TaMnGa2 in P4/mmm, neutral Ga_Ta, 32-atom supercell, elemental reference states; PET-OMat-S (machine-learned potential); E_form 0.67 eV
Sc2InAlN4 in P4/mmm, neutral V_Sc, 32-atom supercell, elemental reference states; GGA-PBEsol (remark: doubtful); E_form 9.28 eV
Ca6Sn2O in Fm-3m, neutral Sn vacancy, 36-atom cell, from the pure elements; r²SCAN (remark: doubtful); E_form 4.04 eV
cubic ceria, neutral V_Ce, 48-atom simulation cell, O-rich chemical potentials; MACE-MPA-0+D3(BJ) (machine-learned potential); E_form 4.75 eV
Sr2LaNbN4 in Pmn21, neutral La interstitial, 32-atom cell, from the pure elements; SevenNet-0 (machine-learned potential); E_form 1.01 eV
ScSb3Se6 in P1, neutral Sc-on-Sb antisite (site 3 of 3), 30-atom cell, from the pure elements; HSE06+D3(BJ) (remark: doubtful: it includes the strain energy of another functional's geometry); E_form -4.27 eV
In6P4AsSb in P3m1, neutral Sb-on-In antisite (site 5 of 6), 36-atom cell, from the pure elements; N12; E_form 1.63 eV
Ta2V3Co in R-3m, neutral Co_V, 24-atom supercell, elemental reference states; r²SCAN; E_form 0.02 eV
Mg2La in P63/mmc, neutral La_Mg (site 2 of 2), 36-atom simulation cell, La-rich chemical potentials; GGA-PBEsol; E_form 0.26 eV
SrGe2 in Pnma, neutral Ar interstitial, 24-atom cell, Ge-rich; DFT-LDA (remark: doubtful: it includes the strain energy of another functional's geometry); E_form 2.86 eV
In4NP2As in Pmm2, neutral H_i, 32-atom supercell, elemental reference states; GGA-PBEsol; E_form 0.29 eV
MoSi3C4 in P1, neutral V_C (site 2 of 4), 32-atom supercell, elemental reference states; HSE (remark: doubtful: it includes the strain energy of another functional's geometry); E_form 1.31 eV
WMnPd14 in P4/mmm, neutral W_Pd (site 3 of 5), 32-atom supercell, elemental reference states; GGA-PBEsol; E_form -0.49 eV
CoP2O7 in C2, neutral V_O (site 1 of 4), 30-atom supercell, elemental reference states; GGA-PBEsol (remark: doubtful); E_form 1.70 eV
MgLa2Si2 in P4/mbm, neutral V_Mg, 30-atom supercell, elemental reference states; HSE (remark: doubtful: it includes the strain energy of another functional's geometry); E_form 1.94 eV
Sc4PdGa3 in P4/mmm, neutral Sc_Ga (site 2 of 2), 32-atom supercell, elemental reference states; r²SCAN; E_form 1.74 eV
In2Al4PSb5 in P1, neutral In_Sb (site 3 of 5), 24-atom supercell, elemental reference states; PET-OMat-S (machine-learned potential); E_form 1.91 eV
LiSr3Ru2O9 in P-3, neutral H_i, 45-atom supercell, elemental reference states; MACE-MPA-0 (machine-learned potential); E_form -1.19 eV
AcZn2VN4 in I-42m, neutral Vac_N, 32-atom supercell, elemental reference states; HSE (remark: doubtful: it includes the strain energy of another functional's geometry); E_form 2.42 eV
Ru3IrCu2Al6 in P4/mmm, neutral V_Ir, 48-atom supercell, elemental reference states; r2SCAN+SOC (remark: doubtful: it includes the strain energy of another functional's geometry); E_form 1.48 eV
Ca2Pd7GaP3 in I-4m2, neutral Ca_Pd (site 3 of 4), 26-atom supercell, elemental reference states; r²SCAN; E_form 0.49 eV
Zr5TiN6 in P-3m1, neutral O interstitial, 36-atom cell, from the pure elements; GGA-PBEsol; E_form -0.21 eV
Ga6P4SbAs in C222, neutral As_Ga (next to 4 P), 48-atom supercell, elemental reference states; OFR2 (remark: doubtful: it includes the strain energy of another functional's geometry); E_form 2.31 eV
NbSeO5 in P1, neutral Ar_i, 28-atom supercell, elemental reference states; r²SCAN (remark: doubtful: it includes the strain energy of another functional's geometry); E_form 1.82 eV
Ti5Ru8Al3 in P2/m, neutral Ru-on-Ti antisite (next to 1 Al, 8 Ru and 5 Ti), 32-atom cell, from the pure elements; PET-OMAD-S (machine-learned potential); E_form 2.71 eV
Pd4Ag2Cu3 in C2/m, neutral V_Ag, 36-atom supercell, elemental reference states; GGA-PBEsol; E_form 1.53 eV
Pd5AuIn3 in P63/mcm, neutral V_Au, 36-atom supercell, elemental reference states; MACE-MPA-0 (machine-learned potential); E_form 0.71 eV
CuIn2 in I41/acd, neutral In_Cu, 24-atom simulation cell, Cu-rich chemical potentials; r²SCAN; E_form 0.98 eV
HfNiGe in F-43m, neutral V_Ni, 24-atom supercell, elemental reference states; HSE (remark: doubtful: it includes the strain energy of another functional's geometry); E_form 2.00 eV
SrAg9Zn3 in P-1, neutral V_Ag (12-fold site), 26-atom supercell, elemental reference states; r²SCAN; E_form 0.82 eV
K2PbSSe in P-1, neutral S_Se, 30-atom supercell, elemental reference states; optB86b-vdW (remark: doubtful: it includes the strain energy of another functional's geometry); E_form -0.13 eV
V3Cr3Mn2 in Pmmm, neutral Vac_V (site 2 of 3), 32-atom supercell, elemental reference states; rev-vdW-DF2 (remark: doubtful: it includes the strain energy of another functional's geometry); E_form 3.91 eV